Computed values

Formula & Case & Functional & Remark & Core-level C 1s binding-energy shift (relative to C bonded to 3 H and C in gaseous iPrOH) [eV] \\
\hline
(101) surface of α-cristobalite SiO$_{2}$ with a single-silanol density of 4.9 nm⁻² & C atom (in C9H23HfN2O; bonded to 3 H and C; one of 4 alike) of the adsorbed product of the step O-Hf(NEtMe)3* + iPrOH → O-Hf(NEtMe)2(OiPr)* + HNEtMe (earlier: Hf(NEtMe)4 binds at O-H and loses NEtMe as HNEtMe), coverage = 0.61/nm2 & HSE06 ΔSCF on r²SCAN+rVV10 geometries & not checked against measurements; the product may have lower forms & -0.66 \\